## ordered Mg0.875Hg0.125O [Pmmm]
PET-MAD-S 1.6 (machine-learned potential) results
lowest zone-center optical phonon frequency (negative if imaginary): 90.11 1/cm
κ_l,avg (300 K): 5.662 W/(m K)
mean κ_lat of the monoisotopic crystal at T = 300 K: 5.769 W/(m K)

## ordered Rb0.5K1.5NaSb [P3m1]
MACE-MPA-0 (machine-learned potential) results
lowest zone-center optical phonon frequency (negative if imaginary): 38.39 1/cm

## MgGa2Se4 [Fd-3m], on the lattice of MgSc2Se4
HSE06 results
lowest zone-center optical phonon frequency (negative if imaginary): 52.69 1/cm

## PbMg2SeTe2 [Cm]
r2SCAN results
lowest zone-center optical phonon frequency (negative if imaginary): 32.00 1/cm
mean electronic dielectric constant ε_∞: 6.006
zero-frequency electronic refractive index (directional average): 2.451